First-principles data

When an O atom (bonded to 1 Ga and 3 Zn; to 1 Ga and 2 Zn without the defect; 2.59 Å from the defect) at an O vacancy (charge 0; the missing O was bonded to 1 Ga and 3 Zn; nearest metals Ga at 1.4 Å, Zn at 1.7 Å, Zn at 1.8 Å, Zn at 2.5 Å and Zn at 3.5 Å) in amorphous In-Ga-Zn-O (In:Ga:Zn = 1:3:6) is calculated with LAK on r2SCAN geometries (remark: such values missed their lab check; a learned potential made the glass), the oxygen-17 quadrupolar coupling C_Q is 4.29 MHz. We ran LAK on r2SCAN geometries on an O atom (bonded to 2 In and 2 Zn; to 1 In and 3 Zn without the defect; 2.90 Å from the defect) at interstitial H (charge -1; as H on metal; nearest metals Zn at 1.5 Å, Zn at 1.8 Å, Zn at 1.9 Å, Zn at 2.9 Å and Zn at 3.4 Å) in amorphous In-Ga-Zn-O (In:Ga:Zn = 2:1:3) (remark: such values missed their lab check; a learned potential made the glass; usually not the lowest form at this charge; includes a lasting rearrangement of the glass) and found that its oxygen-17 quadrupolar coupling C_Q is 2.09 MHz. When an O atom (bonded to 1 In and 2 Ga; to 1 In and 3 Ga without the defect; 1.57 Å from the defect) at an O vacancy (charge +2; the missing O was bonded to 3 Ga; nearest metals Ga at 2.2 Å, Ga at 2.2 Å, Ga at 2.8 Å, Ga at 2.9 Å and Ga at 3.5 Å) in amorphous In-Ga-O with In:Ga = 1:1 is calculated with LAK on r2SCAN geometries (remark: such values missed their lab check; a learned potential made the glass), the oxygen-17 quadrupolar coupling C_Q is 5.22 MHz. We ran LAK on r2SCAN geometries on an O atom (bonded to 3 Ga; 3.01 Å from the defect) at interstitial H (charge +1; as a hydroxyl; nearest metals Ga at 2.4 Å, Ga at 2.5 Å, Ga at 2.7 Å, Ga at 3.1 Å and Ga at 3.4 Å) in amorphous Ga-Zn-O with Ga:Zn = 5:1 (remark: such values missed their lab check; a learned potential made the glass; includes a lasting rearrangement of the glass) and found that its oxygen-17 quadrupolar coupling C_Q is 6.03 MHz. We ran HSE06 on r2SCAN geometries on an O atom (of a hydroxyl; neighbours In at 2.11 Å (which has 5 O), In at 2.17 Å (5 O); H at 0.974 Å; 0.97 Å from the defect) at interstitial H (charge -1; as a hydroxyl; nearest metals Ga at 2.5 Å, In at 2.7 Å, In at 2.8 Å, In at 3.2 Å and Ga at 3.2 Å) in amorphous In-Ga-Zn-O (In:Ga:Zn = 1:4:1) (remark: such values missed their lab check; a learned potential made the glass; metals trap two of the electrons, and in HSE06 such forms are almost never as stable as charge +1; the sign means little, as η is near 1) and found that its oxygen-17 quadrupolar coupling C_Q is 6.87 MHz and its EFG asymmetry parameter η is 0.95. When an O atom (bonded to 1 In and 2 Ga; 3.68 Å from the defect) at an O vacancy with one H 2.4 Å away (charge -1; as H on metal; the missing O was bonded to 3 Ga; the metals nearest to the vacant site are Ga at 1.4 Å, Zn at 2.0 Å, Ga at 2.3 Å, Zn at 3.0 Å and Ga at 3.2 Å) in amorphous In-Ga-Zn-O (In:Ga:Zn = 1:2:1) is calculated with HSE06 on r2SCAN geometries (remark: such values missed their lab check; a learned potential made the glass; metals trap two of the electrons, and in HSE06 such forms are almost never as stable as charge +1), the oxygen-17 quadrupolar coupling C_Q is 5.86 MHz. When an O atom (bonded to 3 In and 1 Zn; 3.91 Å from the defect) at an O vacancy (charge +2; the missing O was bonded to 2 In and 1 Zn; nearest metals In at 2.1 Å, Zn at 2.4 Å, In at 3.0 Å, Zn at 3.0 Å and In at 3.2 Å) in amorphous In-Zn-O with In:Zn = 2:1 is calculated with HSE06 on r2SCAN geometries (remark: such values missed their lab check; a learned potential made the glass; includes a lasting rearrangement of the glass), the oxygen-17 quadrupolar coupling C_Q is 2.06 MHz. We ran LAK on r2SCAN geometries on an O atom (bonded to 1 In, 1 Ga and 1 Zn; 2.86 Å from the defect) at an O vacancy holding one H (charge -1; as H on metal; the missing O was bonded to 1 In, 1 Ga and 2 Zn; nearest metals In at 2.0 Å, Zn at 2.0 Å, Zn at 2.1 Å, Ga at 2.2 Å and Zn at 3.4 Å) in amorphous In-Ga-Zn-O (In:Ga:Zn = 1:1:2) (remark: such values missed their lab check; a learned potential made the glass; metals trap two of the electrons, and in HSE06 such forms are almost never as stable as charge +1) and found that its oxygen-17 quadrupolar coupling C_Q is 4.84 MHz. We ran DFT (r2SCAN) on an O atom (bonded to 2 In and 2 Ga; 4.00 Å from the defect) at interstitial H (charge -1; as H on metal; nearest metals Ga at 1.5 Å, In at 2.5 Å, Ga at 2.6 Å, Ga at 3.1 Å and In at 3.4 Å) in amorphous In-Ga-O with In:Ga = 2:1 (remark: such values missed their lab check; a learned potential made the glass; usually not the lowest form at this charge; includes a lasting rearrangement of the glass) and found that its oxygen-17 quadrupolar coupling C_Q is 3.41 MHz and its EFG asymmetry parameter η is 0.46. When an O atom (of a hydroxyl; neighbours Zn at 1.94 Å (which has 4 O), Zn at 2.11 Å (4 O); H at 0.974 Å; 0.97 Å from the defect) at interstitial H (charge -1; as a hydroxyl; nearest metals Zn at 2.4 Å, Ga at 2.6 Å, Zn at 2.6 Å, Ga at 2.6 Å and Zn at 3.0 Å) in amorphous Ga-Zn-O with Ga:Zn = 1:2 is calculated with DFT (r2SCAN) (remark: such values missed their lab check; a learned potential made the glass; metals trap two of the electrons, and in HSE06 such forms are almost never as stable as charge +1; the sign means little, as η is near 1), the oxygen-17 quadrupolar coupling C_Q is 5.53 MHz and the EFG asymmetry parameter η is 0.89. When an O atom (bonded to 2 In and 1 Ga at 1.84 to 2.17 Å) (the lower in coupling of 2 such) in amorphous In-Ga-Zn-O (In:Ga:Zn = 4:1:1) (undefected host, quenched structure no. 6) is calculated with HSE06 on r2SCAN geometries (remark: such values missed their lab check; a learned potential made the glass), the oxygen-17 quadrupolar coupling C_Q is 5.02 MHz. When an O atom (bonded to 3 Ga at 1.87 to 1.89 Å) in amorphous Ga-Zn-O with Ga:Zn = 1:1 (undefected host, quenched structure no. 6) is calculated with HSE06 on r2SCAN geometries (remark: such values missed their lab check; a learned potential made the glass), the oxygen-17 quadrupolar coupling C_Q is 5.52 MHz. When an O atom (bonded to 2 In, 1 Ga and 1 Zn at 1.97 to 2.35 Å) in amorphous In-Ga-Zn oxide (In:Ga:Zn = 3:1:1) (defect-free, quenched sample 6) is calculated with DFT (r2SCAN) (remark: such values missed their lab check; a learned potential made the glass), the oxygen-17 quadrupolar coupling C_Q is -4.17 MHz and the EFG asymmetry parameter η is 0.70. When an O atom (bonded to 3 Ga at 1.81 to 2.03 Å) in amorphous Ga2O3 (defect-free, quenched sample 7) is calculated with DFT (r2SCAN) (remark: such values missed their lab check; a learned potential made the glass), the oxygen-17 quadrupolar coupling C_Q is 6.16 MHz and the EFG asymmetry parameter η is 0.30. When an O atom (bonded to 2 Ga and 1 Zn; 2.01 Å from the defect) at interstitial H (charge +1; as a hydroxyl; nearest metals Zn at 2.3 Å, Ga at 2.6 Å, In at 2.6 Å, In at 2.7 Å and Ga at 2.9 Å) in amorphous In-Ga-Zn-O (In:Ga:Zn = 2:3:1) is calculated with DFT (r2SCAN) (remark: such values missed their lab check; a learned potential made the glass), the oxygen-17 quadrupolar coupling C_Q is -4.69 MHz and the EFG asymmetry parameter η is 0.89. We ran HSE06 on r2SCAN geometries on an O atom (bonded to 1 In, 1 Ga and 1 Zn at 1.81 to 2.20 Å) in amorphous In-Ga-Zn oxide (In:Ga:Zn = 1:1:4) (defect-free, quenched sample 5) (remark: such values missed their lab check; a learned potential made the glass) and found that its oxygen-17 quadrupolar coupling C_Q is 4.28 MHz. When an O atom (bonded to 4 In; 3.22 Å from the defect) at an O vacancy (charge +2; the missing O was bonded to 3 In; nearest metals In at 2.0 Å, In at 2.1 Å, In at 2.2 Å, In at 3.4 Å and In at 3.6 Å) in amorphous In2O3 is calculated with DFT (r2SCAN) (remark: such values missed their lab check; a learned potential made the glass; the sign means little, as η is near 1), the oxygen-17 quadrupolar coupling C_Q is -2.75 MHz and the EFG asymmetry parameter η is 0.91. When an O atom (bonded to 1 In, 1 Ga and 1 Zn; 2.67 Å from the defect) at an O vacancy holding one H (charge +1; as H on metal; the missing O was bonded to 1 In, 1 Ga and 1 Zn; nearest metals Ga at 1.7 Å, Zn at 1.8 Å, In at 2.3 Å, Zn at 3.4 Å and In at 3.5 Å) in amorphous In-Ga-Zn oxide (In:Ga:Zn = 5:1:3) is calculated with HSE06 on r2SCAN geometries (remark: such values missed their lab check; a learned potential made the glass), the oxygen-17 quadrupolar coupling C_Q is 4.48 MHz. We ran HSE06 on r2SCAN geometries on an O atom (bonded to 4 Zn at 1.91 to 1.98 Å) in amorphous Ga-Zn-O with Ga:Zn = 1:5 (undefected host, quenched structure no. 6) (remark: such values missed their lab check; a learned potential made the glass) and found that its oxygen-17 quadrupolar coupling C_Q is 0.99 MHz. We ran HSE06 on r2SCAN geometries on an O atom (bonded to 3 In at 2.06 to 2.18 Å) in amorphous In-Zn oxide (In:Zn = 5:1) (defect-free, quenched sample 3) (remark: such values missed their lab check; a learned potential made the glass) and found that its oxygen-17 quadrupolar coupling C_Q is 5.56 MHz. We ran HSE06 on r2SCAN geometries on an O atom (bonded to 3 In and 1 Ga; 3.69 Å from the defect) at an O vacancy holding one H (charge -1; as H on metal; the missing O was bonded to 1 In and 2 Ga; nearest metals Ga at 1.7 Å, Ga at 1.8 Å, In at 2.4 Å, Zn at 2.8 Å and Zn at 3.2 Å) in amorphous InGaZnO4 (remark: such values missed their lab check; a learned potential made the glass; metals trap two of the electrons, and in HSE06 such forms are almost never as stable as charge +1) and found that its oxygen-17 quadrupolar coupling C_Q is 3.89 MHz. We ran HSE06 on r2SCAN geometries on an O atom (bonded to 2 Ga and 1 Zn; 3.87 Å from the defect) at interstitial H (charge +1; as a hydroxyl; nearest metals Ga at 2.3 Å, Zn at 2.6 Å, Zn at 2.6 Å, Ga at 3.1 Å and Zn at 3.1 Å) in amorphous Ga-Zn oxide (Ga:Zn = 2:1) (remark: such values missed their lab check; a learned potential made the glass) and found that its oxygen-17 quadrupolar coupling C_Q is 5.38 MHz. When an O atom (bonded to 2 In and 1 Zn at 1.87 to 2.28 Å) in amorphous In-Zn-O with In:Zn = 1:1 (undefected host, quenched structure no. 6) is calculated with DFT (r2SCAN) (remark: such values missed their lab check; a learned potential made the glass), the oxygen-17 quadrupolar coupling C_Q is 4.28 MHz and the EFG asymmetry parameter η is 0.14. When an O atom (bonded to 3 In and 1 Zn; 3.34 Å from the defect) at interstitial H (charge -1; as a hydroxyl; nearest metals Zn at 2.4 Å, Ga at 2.4 Å, Ga at 2.5 Å, Ga at 2.7 Å and In at 2.9 Å) in amorphous In-Ga-Zn-O (In:Ga:Zn = 3:2:1) is calculated with DFT (r2SCAN) (remark: such values missed their lab check; a learned potential made the glass; metals trap two of the electrons, and in HSE06 such forms are almost never as stable as charge +1; includes a lasting rearrangement of the glass), the oxygen-17 quadrupolar coupling C_Q is 1.84 MHz and the EFG asymmetry parameter η is 0.34. We ran HSE06 on r2SCAN geometries on an O atom (bonded to 2 In and 2 Ga; 3.29 Å from the defect) at an O vacancy holding one H (charge -1; as H on metal; the missing O was bonded to 2 In and 1 Ga; nearest metals In at 1.6 Å, Ga at 1.8 Å, In at 2.5 Å, Ga at 3.1 Å and Ga at 3.3 Å) in amorphous In-Ga oxide (In:Ga = 1:2) (remark: such values missed their lab check; a learned potential made the glass; metals trap two of the electrons, and in HSE06 such forms are almost never as stable as charge +1) and found that its oxygen-17 quadrupolar coupling C_Q is 1.52 MHz. When an O atom (bonded to 2 In and 2 Zn; 2.87 Å from the defect) at an O vacancy (charge +2; the missing O was bonded to 1 In and 2 Ga; nearest metals In at 2.2 Å, Ga at 2.4 Å, Ga at 2.8 Å, Ga at 2.9 Å and Zn at 3.0 Å) in amorphous In-Ga-Zn-O (In:Ga:Zn = 1:3:2) is calculated with LAK on r2SCAN geometries (remark: such values missed their lab check; a learned potential made the glass), the oxygen-17 quadrupolar coupling C_Q is -1.71 MHz. We ran DFT (r2SCAN) on an O atom (bonded to 3 In and 1 Ga; 3.77 Å from the defect) at an O vacancy holding two H (charge 0; as two H on metals; the missing O was bonded to 1 In, 2 Ga and 1 Zn; nearest metals Ga at 1.7 Å, Zn at 1.8 Å, In at 2.2 Å, Ga at 3.1 Å and In at 3.7 Å) in amorphous In-Ga-Zn-O (In:Ga:Zn = 2:1:1) (remark: such values missed their lab check; a learned potential made the glass) and found that its oxygen-17 quadrupolar coupling C_Q is 1.69 MHz and its EFG asymmetry parameter η is 0.70. When an O atom (bonded to 2 In and 1 Zn at 1.99 to 2.08 Å) in amorphous In-Ga-Zn-O (In:Ga:Zn = 10:1:1) (undefected host, quenched structure no. 5) is calculated with DFT (r2SCAN) (remark: such values missed their lab check; a learned potential made the glass), the oxygen-17 quadrupolar coupling C_Q is 4.76 MHz and the EFG asymmetry parameter η is 0.43. We ran DFT (r2SCAN) on an O atom (bonded to 1 In, 1 Ga and 1 Zn; 2.93 Å from the defect) at an O vacancy holding one H (charge +1; as H on metal; the missing O was bonded to 1 In and 2 Zn; nearest metals Zn at 1.9 Å, Zn at 2.0 Å, In at 2.1 Å, In at 3.3 Å and Ga at 3.4 Å) in amorphous In-Ga-Zn oxide (In:Ga:Zn = 3:1:2) (remark: such values missed their lab check; a learned potential made the glass; the sign means little, as η is near 1) and found that its oxygen-17 quadrupolar coupling C_Q is 3.91 MHz and its EFG asymmetry parameter η is 0.97. We ran LAK on r2SCAN geometries on an O atom (bonded to 4 Zn; 3.81 Å from the defect) at interstitial H (charge +1; as a hydroxyl; nearest metals Zn at 2.4 Å, Zn at 2.4 Å, Zn at 2.6 Å, Zn at 2.6 Å and In at 2.6 Å) in amorphous In-Zn oxide (In:Zn = 1:3) (remark: such values missed their lab check; a learned potential made the glass) and found that its oxygen-17 quadrupolar coupling C_Q is -1.97 MHz.